Simulation summary

r2SCAN gives Y₄Co₃Zn (space group Pmm2) (under biaxial strain of -0.5% in the (010) plane) (remark: doubtful: it relaxed to a cell whose proportions differ from the given one's by over 8%) a net spin moment of 0.2 μB/atom. LDA gives L12 FePt₃ (space group Pm3̄m) (remark: not the ground state) a net spin moment of 1.0 μB/atom. In the lab, FePt3 (disordered fcc, Fm-3m) shows a saturation moment per atom of 1 μB (disordered by cold working, low temperature). r2SCAN predicts that Mn5Ga2C3 (space group R-3m) (on the lattice of Ti5Ga2C3) has a net spin moment of 1.3 μB/atom. rSCAN predicts that CoPd₅ (space group R32) (under 12 GPa pressure) has a net spin moment of 0.7 μB/atom. PBEsol predicts that Sr2Fe2OSe2F2 (space group I4/mmm) (spins alternating (101) planes) has a net spin moment of 0.0 μB/atom. r2SCAN-L gives Rb₂MgMnF₆ (space group Fm3̄m) (ferromagnetic order) a net spin moment of 0.5 μB/atom. BLYP gives Ba₂IrScO₆ (space group Fm3̄m) a net spin moment of 0.2 μB/atom. BEEF-vdW predicts that C14 NbCo2 (space group P63/mmc) has a net spin moment of 0.5 μB/atom. PBEsol gives BaMn₂NP (space group Cmcm) (under 7.5 GPa pressure) (remark: not the ground state) a net spin moment of 0.4 μB/atom. rVV10 gives Fe₃Co₃Pd₄ (space group P3m1) a net spin moment of 1.4 μB/atom. r2SCAN gives Co₁₂Ag₃Pd (space group P6̄m2) (in the Co₁₂Cu₃Pd lattice) a net spin moment of 1.3 μB/atom. r2SCAN predicts that Na₃CrF₆ (space group P3̄1c) has a net spin moment of 0.3 μB/atom. r2SCAN predicts that Na₂NiCl₅ (space group I4mm) has a net spin moment of 0.1 μB/atom. BLYP gives LaCrH6 (space group R-3m) (remark: doubtful: it relaxed to a cell whose proportions differ from the given one's by over 8%) a net spin moment of 0.0 μB/atom. PBEsol gives CoPdAu₂In (space group P3m1) (under uniaxial strain of +2% in the [0001] direction) a net spin moment of 0.0 μB/atom. LDA predicts that MnFe₂Pt₂Pd₅ (space group P4mm) (under biaxial strain of -0.8% in the (001) plane) has a net spin moment of 1.2 μB/atom.